Simulation summary

Interstitial Cu in monoclinic HfO2 in P21/c (net spin 1 μB at charge +2 and 0 μB at charge +1) was studied in HISS (remark: one vibration describes it poorly; such barriers missed their lab check, and real ones can be far lower), where its classical electron-capture energy barrier from the crossing of the configuration-coordinate curves, initial charge +2 equals 2.46 eV and its Marcus activation energy for electron capture by the defect in charge state +2 equals 0.43 eV.
A Nb<sub>i</sub> center in Si-I (net magnetization 3 μB (q = +2), 2 μB (q = +1)) was studied in r2SCAN meta-GGA (remark: from an extrapolated curve; such barriers missed their lab check, and real ones can be far lower), where its classical electron-capture energy barrier from the crossing of the configuration-coordinate curves, initial charge +2 equals 1.60 eV.
Within r2SCAN meta-GGA, the (B<sub>Si</sub> + v<sub>Si</sub>) complex in 4H-SiC (h-site Si next to h-site Si, N↑ − N↓ equivalent to 1 μB with defect charge 0 and 0 μB with defect charge -1) (remark: the same atoms are lower as another defect; may be a broken-symmetry spin state; the spin is unsure; from an extrapolated curve; such barriers missed their lab check, and real ones can be far lower) is found to have a classical electron-capture energy barrier from the crossing of the configuration-coordinate curves, initial charge 0 of 1.12 eV and a height of the crossing point above the initial-state minimum in the configuration coordinate diagram, hole capture at q = -1 of 0.11 eV.
A C<sub>i</sub> center in β-Si<sub>3</sub>N<sub>4</sub> (net magnetization 2 μB (q = 0), 1 μB (q = -1)) was studied in DD-r2SCAN (remark: such barriers missed their lab check, and real ones can be far lower), where its height of the crossing point above the initial-state minimum in the configuration coordinate diagram, hole capture at q = -1 equals 0.97 eV and its Marcus barrier height for hole trapping at the defect with charge -1 equals 0.41 eV.